crystal; space group; case; theory; result; experiment
SnGeS2; P4mm; -; rev-vdW-DF2; "D_calc 4.570 g/cm³; ⟨dNN⟩ 2.615 angstrom; lattice parameter along the a axis 4.750 angstrom; c lattice constant 4.114 angstrom; ⟨dNN⟩ (S site, 4-fold coordination) 2.653 angstrom"; -
diamond (C); -; -; rev-vdW-DF2; "D_calc 3.510 g/cm³; ⟨dNN⟩ 1.545 angstrom; lattice parameter along the a axis 3.569 angstrom; minimum pair distance r_min around C sites 1.545 angstrom"; density 3.53 g/cm³ (diamond, 300 K), a = 3.56 Å (diamond, 298 K)
Pb2HfRuO6 (lead hafnium ruthenium oxide); I4/m; -; GGA-PBEsol; "D_calc 10.20 g/cm³; ⟨dNN⟩ 2.117 angstrom; lattice parameter along the a axis 5.644 angstrom; c lattice constant 8.071 angstrom; ⟨dNN⟩ (Ru site, 6-fold coordination) 1.975 angstrom"; -
InScPCl; P4mm; -; rev-vdW-DF2; "D_calc 3.549 g/cm³; ⟨dNN⟩ 2.753 angstrom; lattice parameter along the a axis 3.603 angstrom; c lattice constant 8.152 angstrom; ⟨dNN⟩ (Cl site, 4-fold coordination) 2.952 angstrom"; -
WC-type HfN; -; -; GGA-PBEsol; "D_calc 13.58 g/cm³; ⟨dNN⟩ 2.285 angstrom; lattice parameter along the a axis 3.068 angstrom; c lattice constant 2.888 angstrom; minimum pair distance r_min around Hf sites 2.285 angstrom"; HfN (cubic, Fm-3m): density 13.9 g/cm³
KTlO2 (potassium thallium oxide); R-3m; -; GGA-PBEsol; "D_calc 7.359 g/cm³; ⟨dNN⟩ 2.416 angstrom; lattice parameter along the a axis 3.445 angstrom; c lattice constant 18.15 angstrom; ⟨dNN⟩ (K site, 6-fold coordination) 2.700 angstrom"; a = 3.43, c = 18.3 Å (α-NaFeO2 type)
LaScAl2O6 (lanthanum scandium aluminum oxide); I-42m; -; r²SCAN; "D_calc 5.449 g/cm³; ⟨dNN⟩ 1.975 angstrom; lattice parameter along the a axis 5.224 angstrom; c lattice constant 7.454 angstrom; ⟨dNN⟩ (Sc site, 4-fold coordination) 2.188 angstrom"; -
LaBiTi2O6 (lanthanum bismuth titanium oxide); R32; -; GGA-PBE; "D_calc 7.206 g/cm³; ⟨dNN⟩ 2.104 angstrom; lattice parameter along the a axis 5.711 angstrom; c lattice constant 13.21 angstrom; ⟨dNN⟩ (Ti site, 6-fold coordination) 2.023 angstrom"; -
MgCuO2 (magnesium copper oxide); Cm; -; GGA-PBE; "D_calc 4.144 g/cm³; ⟨dNN⟩ 1.971 angstrom; lattice parameter along the a axis 11.87 angstrom; unit-cell edge length b 3.291 angstrom; c lattice constant 7.637 angstrom; conventional unit-cell parameter β 105.1 deg"; -
Pb2NbSnO6 (lead niobium tin oxide); I4mm; -; GGA-PBEsol; "D_calc 8.044 g/cm³; ⟨dNN⟩ 2.071 angstrom; lattice parameter along the a axis 5.590 angstrom; c lattice constant 9.540 angstrom; ⟨dNN⟩ (Nb site, 6-fold coordination) 2.030 angstrom"; -
WTa3S3Se5; Pm; -; PBE+D3(BJ); "D_calc 8.365 g/cm³; ⟨dNN⟩ 2.492 angstrom; lattice parameter along the a axis 5.803 angstrom; unit-cell edge length b 3.344 angstrom; c lattice constant 12.46 angstrom; conventional unit-cell parameter β 90.74 deg"; -
Co2AlGa intermetallic; Fm-3m; -; GGA-PBEsol; "D_calc 7.861 g/cm³; ⟨dNN⟩ 2.451 angstrom; lattice parameter along the a axis 5.660 angstrom; ⟨dNN⟩ (Al site, 8-fold coordination) 2.451 angstrom"; -
CrFeBi2 intermetallic; P-3m1; -; GGA-PBEsol; "D_calc 10.78 g/cm³; ⟨dNN⟩ 2.721 angstrom; lattice parameter along the a axis 4.131 angstrom; c lattice constant 5.482 angstrom; ⟨dNN⟩ (Bi site, 6-fold coordination) 2.751 angstrom"; -
BiTe (bismuth telluride); Fm-3m; (110) in-plane biaxial strain of +1%; GGA-PBE; "D_calc 8.083 g/cm³; ⟨dNN⟩ 3.245 angstrom; min. Bi–1NN distance 3.245 angstrom; longest Bi–X distance (X = first-shell neighbor) 3.285 angstrom; strain perpendicular to the (110) plane -1.495 %"; unstrained BiTe (tsumoite, hexagonal, P-3m1): density 8.16 g/cm³
SrMg2Bi2 intermetallic; P-3m1; -; GGA-PBE; "D_calc 5.633 g/cm³; ⟨dNN⟩ 3.064 angstrom; lattice parameter along the a axis 4.850 angstrom; c lattice constant 8.021 angstrom; ⟨dNN⟩ (Bi site, 4-fold coordination) 2.971 angstrom"; -
perovskite KMgF3; Pm-3m; -; GGA-PBEsol; "D_calc 3.160 g/cm³; ⟨dNN⟩ 2.157 angstrom; lattice parameter along the a axis 3.985 angstrom; ⟨dNN⟩ (K site, 12-fold coordination) 2.818 angstrom"; density 3.15 g/cm³ (perovskite, single crystal, 293 K, bulk density), a = 4 Å (perovskite)